* InGaZnO4 in the amorphous state, Zn atom (bonded to 4 O; 3.82 Å from the defect) at an O vacancy (charge +2; the missing O was bonded to 3 In and 1 Zn; nearest metals In at 2.2 Å, Zn at 2.3 Å, In at 2.4 Å, In at 2.6 Å and Ga at 3.1 Å): r²SCAN (remark: such values missed their lab check; a learned potential made the glass) ⁶⁷Zn C_Q -19.8 MHz, η (EFG) 0.82